CsCl-type TlI in Pm-3m; rSCAN (remark: doubtful: it includes the strain energy of another functional's geometry); structural energy difference relative to the Cmcm form: 22.06 meV atom⁻¹
AgNbO3 in Pm-3m; r2SCAN meta-GGA (remark: doubtful: it includes the strain energy of another functional's geometry); structural energy difference relative to the Cmcm form: 28.07 meV atom⁻¹